formula & symmetry & method & result \\
\hline
orthorhombic KGd(CO$_3$)F$_2$ & #70 & DFT (r2SCAN) & mean Bader effective charge Q$_B$ of K 0.89 e; mean Bader effective charge Q$_B$ of Gd 2.32 e; mean Bader effective charge Q$_B$ of C 2.37 e; mean Bader effective charge Q$_B$ of O -1.32 e; mean Bader effective charge Q$_B$ of F -0.81 e \\
cubic YScNiRh & #216 & DFT (r2SCAN) & mean Bader effective charge Q$_B$ of Y 1.56 e; mean Bader effective charge Q$_B$ of Sc 1.52 e; mean Bader effective charge Q$_B$ of Ni -1.21 e; mean Bader effective charge Q$_B$ of Rh -1.87 e \\
rhombohedral ScMo$_2$Fe$_9$ & #166 & DFT (r2SCAN) & mean Bader effective charge Q$_B$ of Sc 1.61 e; mean Bader effective charge Q$_B$ of Mo 0.31 e; mean Bader effective charge Q$_B$ of Fe -0.25 e \\
Ni3Si2 & Fdd2 & DFT (r2SCAN) & mean Bader effective charge Q$_B$ of Ni -0.30 e; mean Bader effective charge Q$_B$ of Si 0.46 e \\
orthorhombic AuSbSe & #29 & r²SCAN+rVV10 & mean Bader effective charge Q$_B$ of Au -0.28 e; mean Bader effective charge Q$_B$ of Sb 0.70 e; mean Bader effective charge Q$_B$ of Se -0.41 e \\
orthorhombic cesium metavanadate (CsVO$_3$) & #57 & DFT (r2SCAN) & mean Bader effective charge Q$_B$ of Cs 0.90 e; mean Bader effective charge Q$_B$ of V 2.23 e; mean Bader effective charge Q$_B$ of O -1.04 e \\
triclinic RbTlCuBr$_6$ & #1 & r²SCAN+U+rVV10 & mean Bader effective charge Q$_B$ of Rb 0.86 e; mean Bader effective charge Q$_B$ of Tl 1.16 e; mean Bader effective charge Q$_B$ of Cu 0.81 e; mean Bader effective charge Q$_B$ of Br -0.47 e \\
hexagonal SrBi & #194 & r²SCAN+rVV10 & mean Bader effective charge Q$_B$ of Sr 1.39 e; mean Bader effective charge Q$_B$ of Bi -1.39 e \\
TaRhCuGa & F-43m & DFT (r2SCAN) & mean Bader effective charge Q$_B$ of Ta 1.31 e; mean Bader effective charge Q$_B$ of Rh -1.24 e; mean Bader effective charge Q$_B$ of Cu -0.24 e; mean Bader effective charge Q$_B$ of Ga 0.17 e \\
monoclinic Ba$_2$SbBr & #15 & r²SCAN+rVV10 & mean Bader effective charge Q$_B$ of Ba 1.36 e; mean Bader effective charge Q$_B$ of Sb -1.85 e; mean Bader effective charge Q$_B$ of Br -0.87 e \\
tetragonal CaNiAs$_2$ & #139 & DFT (r2SCAN) & mean Bader effective charge Q$_B$ of Ca 1.41 e; mean Bader effective charge Q$_B$ of Ni -0.01 e; mean Bader effective charge Q$_B$ of As -0.70 e \\
orthorhombic HfNiSi$_2$ & #71 & DFT (r2SCAN) & mean Bader effective charge Q$_B$ of Hf 1.49 e; mean Bader effective charge Q$_B$ of Ni -0.54 e; mean Bader effective charge Q$_B$ of Si -0.47 e \\